An O atom (bonded to 2 In, 1 Ga and 1 Zn; 3.39 Å from the defect) at interstitial H (charge -1; as a hydroxyl; nearest metals Zn at 2.7 Å, In at 2.7 Å, Ga at 3.0 Å, Ga at 3.1 Å and In at 3.2 Å) in a-InGaZnO4 at a low density of 5.24 g/cm³ was studied in r²SCAN (remark: not checked against measurements; a learned potential made the glass; metals trap two of the electrons, and in HSE06 such forms are almost never as stable as charge +1; includes a lasting rearrangement of the glass; without the cell's charged background, about 0.2 eV higher per unit of positive charge; with the core hole its sign may differ), where its initial-state O 1s core-level binding energy shift relative to the O average in the defect-free film equals 0.10 eV and its initial-state contribution to the O 1s binding energy shift, referenced to the same atom with no defect present equals 0.02 eV.